First-principles data

Compound, Symmetry, Case, Theory, Result
In4PAs2Sb, P-4m2, "neutral P vacancy, 32-atom cell", PBEsol, computed E_LUMO − E_HOMO 0.000 eV
CuHfGe2, No. 129, "(100)-oriented surface, 7.5 Å film", HSE06, work function φ 4.43 eV